With rev-vdW-DF2, we obtain for the surface reaction MoO(OH)Br2_ads → MoOBr2_ads + OH_ads over Mo(110) (remark: further bonds break past the saddle) a Mo–O distance in the transition state, breaking bond of 2.73 Å, a TS imaginary mode frequency with a frozen slab (absolute value) of 289 1/cm, a net Bader charge of the adsorbate at the transition state of -2.04 e and a ZPVE correction to the forward barrier height of -0.05 eV.